Th5N6 [Cmcm] / DFT-r2SCAN / computed band gap 0.0 eV